ordered WSe$_{0.25}$S$_{1.75}$ in R3m, rhombohedral (+0.5% (0001) biaxial strain) was studied in PBE+D3(BJ), where its unit-cell parameter a equals 6.375 angstrom, its unit-cell parameter c equals 18.25 angstrom, its density ρ equals 8.057 g cm⁻³, its avg. NN distance r$_{NN}$ equals 2.421 angstrom, its shortest bond length from W to its first coordination sphere equals 2.411 angstrom and its distance from tungsten to the furthest atom in its first coordination sphere equals 2.533 angstrom.